Computed values

[one-shot HSE06 on r²SCAN+rVV10 orbitals and geometries] M-phase (P21/c) ZrO2 (101) film with 8 layers of metal ions and vacuum on both sides, H2O adsorbed on both faces, 3 per 42 Å² on each (remark: the same calculation in r2SCAN+rVV10 missed its lab check): surface energy (mean of both faces, relative to the crystal and free H2O at 0 K) = 0.0 J/m², energy change from the bare film (per H2O taken up, negative if favorable) = -1.323 eV